Calculated properties

PBE+D3(BJ) predicts that Zr2Sn2S5Se3 (Pm) has a lattice constant a of 5.875 angstrom, a length of lattice vector b of 7.364 angstrom, a cell parameter along the c axis of 6.495 angstrom, a mass density of 4.832 g/cc, an avg. NN distance r_NN of 2.563 angstrom and a cell angle beta (conventional cell) of 92.10 degrees.
PBEsol0 gives thortveitite-type Y2Si2O7 a calculated largest gap near E_F of 7.134 eV and a calculated highest occupied to lowest unoccupied eigenvalue gap of 7.134 eV.
In experiments on ZrSiO4 (phase not stated), the electronic permittivity is 3.8 (refractive index squared). In experiments on ZrSiO4 (zircon), the refractive index is 1.923 (at 589 nm, 293 K, birefringent crystal). DFT (PBEsol) predicts that ZrSiO4 (Pmc21) has a direction-averaged optical dielectric constant of 2.879 and a static refractive index n(0) averaged over directions of 1.697.
optB86b-vdW predicts that In substituting for Ti in TiRuO4 (Cmmm) (1 in 4) (remark: doubtful: the cells may be in different spin or electronic states, so their differences needn't come from the stated change) has a near-E_F spin polarization of -5.45 %, a cell spin magnetic moment of 0.960 μ_B and a largest local magnetic moment (spin contribution) of 0.639 μ_B.